amorphous HfO2 with 6.7 OH per nm², reaction Ru(PhEt)(Et-chd) → Ru(PhEt)* + Et-chd (Ru(PhEt)(Et-chd) = (1-ethyl-1,4-cyclohexadiene)(ethylbenzene)ruthenium), 1.19 nm² cell by r2SCAN+rVV10 (remark: this method missed its lab check on barriers; a higher saddle may lie on the way; a lower path may exist; a structure isn't fully relaxed; one patch of a glass that a learned potential made; the saddle may be that of another motion) -> transition-state energy (relative to the separated reactants) 1.16 eV
amorphous Al2O3 with 7.2 OH per nm², reaction MoF6 → MoF5* + F* at a full inhibitor layer of ethanol (bound by EtOH + OH* → C2H5O* + H2O; 5.4 per nm²), less one molecule per cell,, 1.11 nm² cell by HSE06-D3(BJ)//r2SCAN+rVV10 (remark: not checked against measurements; one patch of a glass that a learned potential made; the slab has a lower form) -> transition-state energy (relative to the separated reactants) 0.82 eV, activation barrier (from the adsorbed state) 1.42 eV, shift of the transition-state energy by the inhibitor (inhibited less uninhibited surface, each at its best site) 2.69 eV
amorphous SiO₂ film surface with an areal OH density of 4.1/nm², reaction [C4H12NSi]* + Mo(PhEt)2 → [C4H12NSi]Mo(PhEt)* + PhEt (Mo(PhEt)2 = bis(ethylbenzene)molybdenum) at a full inhibitor layer of bis(dimethylamino)dimethylsilane (bound by SiMe2(NMe2)2 + H* → SiC4H12N* + C2H7N; 2.1 per nm²), in-plane cell area 1.45 nm² by HSE06-D3(BJ)//r2SCAN+rVV10 (remark: not checked against measurements; from a constrained structure, not a true saddle; one patch of a glass that a learned potential made; the slab has a lower form) -> transition-state energy (relative to the separated reactants) 1.28 eV, activation barrier (from the adsorbed state) 2.04 eV
a-Si₃N₄ with 4.3 NH₂/nm² and 4.3 NH/nm², reaction N-H* + SiH(NMe2)3 → N-Si(NMe2)3* + H2 (SiH(NMe2)3 = tris(dimethylamino)silane), in-plane cell area 1.16 nm² by optB88-vdW//r2SCAN+rVV10 (remark: r2SCAN+rVV10 missed its lab check on barriers; its edge-sharing tetrahedra may be unusually reactive; one patch of a glass that a learned potential made; the slab has a lower form) -> transition-state energy (relative to the separated reactants) 0.95 eV
Si₄₀C₄₄H₆₀ model of a-SiC:H at 42 at% H, reaction Si-H + HF → Si-F + H2 of one molecule with one Si-H bond, attack at Si with bonds of 1.49 Å to H and 1.86, 1.90 and 1.92 Å to C, leaving H attached to 1 Si, at one 1.49 Å bond selected for a low-energy TS by r2SCAN on r2SCAN+rVV10 geometries (remark: barely checked against measurements; the glass is a bond-switching model; probably about 0.2 eV too low, to judge by coupled cluster on molecules) -> transition-state energy (relative to the free gas and the empty glass) 0.91 eV, activation barrier (from the molecule's lowest state beside the bond) 1.19 eV
clean TiN(100), reaction HfCl4 → HfCl3* + Cl* at a full inhibitor layer of pyridine (bound by pyridine → C5H4N* + ½ H2; 4.5 per nm²), less one molecule per cell,, in-plane cell area 1.78 nm² by rev-vdW-DF2//r2SCAN+rVV10 (remark: not checked against measurements; an unconfirmed saddle; other bonds change too) -> transition-state energy (relative to the separated reactants) 0.08 eV, activation barrier (from the adsorbed state) 0.82 eV, shift of the transition-state energy by the inhibitor (inhibited less uninhibited surface, each at its best site) 1.75 eV
bare tungsten(110), reaction HfCp(NMe2)3 → Hf(C5H5)(NMe2)2* + NMe2* (HfCp(NMe2)3 = (cyclopentadienyl)tris(dimethylamido)hafnium) at a full inhibitor layer of bis(dimethylamino)dimethylsilane (bound by SiMe2(NMe2)2 → SiC4H12N* + C2H6N*; 1.3 per nm²), in-plane cell area 1.48 nm² by r2SCAN+rVV10 (remark: not checked against measurements; an unconfirmed saddle; the inhibitors move aside, over an unknown barrier) -> transition-state energy (relative to the separated reactants) 2.12 eV, activation barrier (from the adsorbed state) 2.87 eV, shift of the transition-state energy by the inhibitor (inhibited less uninhibited surface, each at its best site) 5.09 eV
SiOₓ glass (x = 1.75, simulated as Si₄₀O₇₀), reaction Si-Si + H2O → Si-OH + H-Si of one molecule with one Si-Si bond, minimum over the sampled bonds of this type by PBE0-D3(BJ) on r2SCAN+rVV10 geometries (remark: barely checked against measurements; the glass is a bond-switching model; probably about 0.2 eV too low, to judge by coupled cluster on molecules) -> transition-state energy (relative to the free gas and the empty glass) 1.74 eV
amorphous organosilicate dielectric (SiCOH) averaging 0.67 methyl groups per silicon atom (simulated as Si₂₇C₁₈O₄₅H₅₄), reaction Si-CH3 + H2S → Si-SH + CH4 of one molecule with one Si-CH3 bond, single site chosen for a low-energy product: bond length 1.84 Å, Si under attack with 3 O and 1 C neighbors, departing C with 3 H and 1 Si neighbors and angles to the bond of 110°, 111° and 111° by PBE0-D3(BJ) on r2SCAN+rVV10 geometries (remark: barely checked against measurements; the glass is a bond-switching model; probably about 0.2 eV too low, to judge by coupled cluster on molecules) -> transition-state energy (relative to the free gas and the empty glass) 2.56 eV, activation barrier (from the molecule's lowest state beside the bond) 2.96 eV
bare molybdenum(110), reaction Mo(NMe2)4 → Mo(NMe2)3* + NMe2* (Mo(NMe2)4 = tetrakis(dimethylamido)molybdenum) at a full inhibitor layer of (dimethylamino)trimethylsilane (bound by SiMe3(NMe2) → SiC5H14N* + ½ H2; 2.0 per nm²), less one molecule per cell,, in-plane cell area 1.54 nm² by optB88-vdW//r2SCAN+rVV10 (remark: not checked against measurements) -> transition-state energy (relative to the separated reactants) -2.71 eV, activation barrier (from the adsorbed state) 0.10 eV, shift of the transition-state energy by the inhibitor (inhibited less uninhibited surface, each at its best site) 1.13 eV, reaction energy (from the separated reactants to the adsorbed products) -3.22 eV
bare ruthenium(0001), reaction Ru(EtCp)2 → C14H17Ru* + H* (by C-H scission; Ru(EtCp)2 = bis(ethylcyclopentadienyl)ruthenium) at a full inhibitor layer of benzenethiol (bound by PhSH → C6H5* + S* + ½ H2; 1.9 per nm²), in-plane cell area 1.57 nm² by optB88-vdW//r2SCAN+rVV10 (remark: not checked against measurements; an unconfirmed saddle; the inhibitors move aside, over an unknown barrier) -> transition-state energy (relative to the separated reactants) 1.91 eV, activation barrier (from the adsorbed state) 2.92 eV, shift of the transition-state energy by the inhibitor (inhibited less uninhibited surface, each at its best site) 3.58 eV
hydroxylated m-ZrO₂(1̄11) surface (4.5 bridging OH/nm²), reaction O-H* + Ru(tmm)(CO)3 → O-Ru(CO)3(tmm·H)* (Ru(tmm)(CO)3 = tricarbonyl(trimethylenemethane)ruthenium) at a full inhibitor layer of trimethoxy(propyl)silane (bound by Si(nPr)(OMe)3 + H* → SiC5H13O2* + CH4O; 2.3 per nm²), less one molecule per cell,, in-plane cell area 1.33 nm² by ωB97M-V//r2SCAN+rVV10 (remark: not checked against measurements; from a constrained structure, not a true saddle; the true top may be higher) -> transition-state energy (relative to the separated reactants) 0.23 eV, activation barrier (from the adsorbed state) 1.43 eV, shift of the transition-state energy by the inhibitor (inhibited less uninhibited surface, each at its best site) -0.22 eV